DFT results

r²SCAN gives Al substituting for Sn (site 2 of 4) in Au6CuInSn8 (P-3m1) (1 in 24) an energy of substitution of -0.18 eV.

HSE06 predicts that tetragonal FeCo3Ga2 (P4/mmm) has an electronic DOS in a window of about ±0.4 eV centered on the Fermi energy of 0.269 states/eV per atom, an electron spin polarization in an energy window around EF of -7.45 % and a maximum atom-resolved spin moment of 3.239 μB.

rev-vdW-DF2 predicts that orthorhombic Nb2MnFe2Al (Cmcm) (remark: doubtful: it includes the strain energy of another functional's geometry) has a ΔE_mix vs. P63/mmc Nb2Mn3Al and P63/mmc Nb2Fe3Al of -13.49 meV per atom.

MS2 predicts that cubic Pd2AgSe4 (Fd-3m) has an electronic DOS in a window of about ±0.4 eV centered on the Fermi energy of 0.495 states/eV per atom.